Y₅Se₆S₂ (space group #212) / r²SCAN / shear elastic modulus 20 GPa / modulus of elasticity 51 GPa
SrCa₃N₂F₂ (space group #166) / HSE / calculated bandgap energy 2.7 eV
Co2HfGe (space group P63/mmc) / r²SCAN / mass per unit volume 10.83 g cm⁻³ / energy relative to competing phases 90 meV atom⁻¹ / cohesive energy 5.32 eV atom⁻¹ / Fermi-level density of states 0.39 per eV per atom
(100)-oriented YBiO₄ surface (space group #14) / r2SCAN+rVV10 (remark: about 1.6 eV more on a face of like energy; a learned potential puts a cut that couldn't be used 0.29 J/m² lower) / EA (semi-local DFT) 4.16 eV / semi-local DFT ionization potential (IP) 5.82 eV
Ag₂PbBeS₄ (space group #82) / r2SCAN+rVV10 / mean atomic volume 22 A^3/atom
ferroelectric LiNbO₃ (space group #161) / r²SCAN / bulk modulus K 117 GPa [experiment: bulk modulus 112 GPa]
CoZr₂N₂Se₂ (space group #166) / r²SCAN / shear elastic modulus 59 GPa / modulus of elasticity 154 GPa
ScSb₅O₁₄ (space group #2) / HSE / calculated direct band gap 2.91 eV
Zr25Te48 (space group P-31m) / r²SCAN / mass per unit volume 6.04 g cm⁻³ / energy relative to competing phases 15 meV atom⁻¹ / cohesive energy 4.49 eV atom⁻¹ / Fermi-level density of states 0.31 per eV per atom
ZrAgHg (space group #62) / r²SCAN / total magnetic moment per atom 0.0 μB per atom
GaSn₂Br₅ (space group #63) / r²SCAN / mass per unit volume 3.86 g cm⁻³ / energy relative to competing phases 84 meV atom⁻¹ / cohesive energy 2.71 eV atom⁻¹
K₂GeSiS₄ (space group #31) / HSE / total magnetic moment per atom 0.0 μB per atom
Be₈Sn₅Se₁₀Cl₁₆ (space group #2) / r²SCAN / mean atomic volume 29 A^3/atom
hausmannite (Mn₃O₄), ion: H, by: interstitial, directions: 3 / a learned potential (on structures that it relaxed and DFT didn't) / 3D migration barrier of interstitial H (machine-learning potential) 0.59 eV
V₃O₆(AsO₄) (space group #115), (001) facet / r2SCAN+rVV10 / surface formation energy 0.2 J/m²
CaNi3B2 (space group P6/mmm) / GGA-PBEsol / mean atomic volume 11 A^3/atom
Pt₄HgSn₇ (space group #215) / r²SCAN / mass per unit volume 11.15 g cm⁻³ / energy relative to competing phases 24 meV atom⁻¹ / cohesive energy 4.24 eV atom⁻¹ / Fermi-level density of states 0.33 per eV per atom
(332)-oriented tetragonal Mo₂B surface (space group #140) / r²SCAN / surface formation energy 3.3 J/m²
Cs₃LiCu₂MgTe₄ (space group #12) / r2SCAN+rVV10 / formation enthalpy -0.9 eV atom⁻¹
(100)-oriented BaIrAs₂ surface (space group #12) / r²SCAN / surface formation energy 0.6 J/m²
RbCuThSeS₂ (space group #63), elements: metals / HSE (remark: another defect is cheaper) / formation energy of the most stable exchange antisite pair 2.71 eV
Ge₁₇Te₂ (space group #166) / r2SCAN+rVV10 / mean specific surface energy of the Wulff polyhedron 0.36 J/m² / relative area of the most exposed facet family in the Wulff construction 77 % / flatness of the equilibrium crystal shape 6.04 / elongation of the crystal's equilibrium form 1 / Wulff shape sphericity Ψ 0.56 / E_f of a 5 nm nanoparticle 0.142 eV atom⁻¹
Ge2TeS3 (space group I-4) / r²SCAN / mean atomic volume 27 A^3/atom
HgCdZn₂Ti₉N₈ (space group #156) / r²SCAN / mass per unit volume 6.79 g cm⁻³ / energy relative to competing phases 22 meV atom⁻¹ / cohesive energy 5.55 eV atom⁻¹ / Fermi-level density of states 0.47 per eV per atom